DFT results

Crystal; System; Method; Remark; Energy of the final state relative to the neutral site alone and HCl in the gas [eV]
V_O near the SiO₂/Si₀.₇₅Ge₀.₂₅(001) interface, Si₀.₇₅Ge₀.₂₅ strained to Si; 5.7 Å into the amorphous SiO2 from interface 1, total charge 0, reaction: Si-Si + HCl → Si-Cl + H-Si; r2SCAN+rVV10; "one path at one site in one model; an end point may not be fully relaxed; may include a change elsewhere in the stack; not checked against measurements"; -1.54